hexagonal WC (tungsten carbide) (P-6m2, hexagonal), freestanding [0001]-oriented nanowire, 0.43 nm in diameter,, 4 atoms per unit cell, composition W2C2 / r²SCAN / N_broken/N_bulk for bonds no longer than 2.64 Å in the ideal cut 50 % / undercoordinated atom fraction (as cut, before relaxation) 100 %
cubic Ni (Fm-3m, cubic), freestanding [110]-oriented nanowire, 0.99 nm in diameter,, 18-atom repeat unit / PBEsol / N_broken/N_bulk for bonds no longer than 2.94 Å in the ideal cut 22 % / undercoordinated atom fraction (as cut, before relaxation) 67 %
Co (Fm-3m), free-standing 1 nm diameter [100] nanowire, 26 atoms per repeat / PBEsol / N_broken/N_bulk for bonds no longer than 2.94 Å in the ideal cut 24 % / undercoordinated atom fraction (as cut, before relaxation) 69 %
cubic TaN (tantalum nitride) (Fm-3m, cubic), freestanding [110]-oriented nanowire, 1.02 nm in diameter,, 24 atoms per unit cell, composition Ta12N12 / r²SCAN / N_broken/N_bulk for bonds no longer than 2.64 Å in the ideal cut 21 % / undercoordinated atom fraction (as cut, before relaxation) 58 %